DFT results

r²SCAN on HSE06 geometries gives an O_i-Sn_Si pair in alpha-quartz SiO2 (No. 154) (charge +2, spin 1, about C1 symmetry, nucleus: O with 1 O at 1.22 Å and 1 Si at 1.92 Å, 1.22 Å from the atom with the most spin) a quadrupole coupling eQVzz/h of ¹⁷O of -10.2 MHz and a net spin on the atom (in its Voronoi cell) of 0.696 electrons.
r²SCAN on HSE06 geometries gives Au_Hf in m-HfO2 (charge 0, spin 1/2, about C1 symmetry, nucleus: O with 1 Au at 1.98 Å and 2 Hf at 2.09 to 2.13 Å, 2.77 Å from the atom with the most spin) (remark: this charge is never the stable one) a quadrupole coupling eQVzz/h of ¹⁷O of -7.25 MHz and a net spin on the atom (in its Voronoi cell) of 0.019 electrons.